| crystal | space group | case | theory | remark | E_vac − E_VBM [eV] | experiment |
|---|---|---|---|---|---|---|
| BN | Fmm2 | sheet, 4 layers | HSE06@PBE | - | 6.50 | - |
| hexagonal Na3Sb | P63/mmc | (0001) surface, 14.2 Å film | LDA | - | 3.01 | Na3Sb (P63/mmc): ionisation energy 3.1 eV (film, photoelectric threshold energy, photoemission threshold) |
| TiSiO4 | No. 65 | (100) surface, 12.6 Å film | HSEsol | - | 8.85 | - |
| Ba2YTaO6 | No. 225 | (110) surface, 11.9 Å film | PBE | - | 5.22 | - |
| HgCdSe2 | No. 156 | (11-20) surface, 8.8 Å film | HSEsol | - | 6.29 | - |
| TeO3 | No. 62 | (100) surface, 13.2 Å film | PBE | - | 8.92 | - |
| Ga6Te3SeS2 | - | 2D form | PBEsol | doubtful | 5.37 | - |
| antifluorite K2S | - | (111) surface, 12.7 Å film | r2SCAN | - | 3.33 | - |
| β-HfNBr | R-3m | sheet, 3 layers | HSEsol | - | 6.86 | - |
| cotunnite-type BaH2 | - | (100) surface, 16.6 Å film | r2SCAN | - | 4.96 | - |
| Mg3F2Br4 | I4/mmm | (100) surface, 7.7 Å film | PBEsol | - | 7.37 | - |
| InBiGaAlSb4 | No. 82 | (100) surface, 6.4 Å film | r2SCAN | - | 4.96 | - |
| 2H-WSSe | No. 186 | 2D form, 1 layer | LDA | doubtful | 5.08 | - |
| Bi2Sb2STe5 | No. 6 | 2D form, 1 layer | PBE+D3 | doubtful | 5.35 | - |
| aragonite-type SrCO3 | - | (001) surface, 4.3 Å film | PBE | - | 4.94 | - |
| Al2CTe | No. 160 | (11-20) surface, 7.3 Å film | HSE06 | - | 5.12 | - |
| SrCdSnH2 | No. 156 | (11-20) surface, 7.1 Å film | PBEsol | - | 4.41 | - |
| MgZnF4 | - | thin (100)-oriented layer, about 13 Å thick ({110} on the underlying tetragonal axes) | HSE06@PBE | - | 10.86 | - |
| Cd2SeTe | R3m | (11-20) surface, 8.9 Å film | PBE | - | 5.45 | - |
| In3GaSe3S | - | sheet | HSE06 | doubtful | 6.59 | - |
| stishovite (SiO2) | P42/mnm | (100) surface, 8.4 Å film | PBE | - | 8.66 | SiO2 (amorphous): ionisation energy 9.4 eV |
| zinc blende AlAs | - | (110) surface, 6.0 Å film | PBEsol | - | 5.38 | AlAs (F-43m): ionisation energy 6 eV |
| CdCl2 | No. 166 | 2D form, 2 layers | WC | - | 7.96 | - |
| In2SeS | P3m1 | sheet, 2 layers | PBE+D3(BJ) | doubtful | 6.04 | - |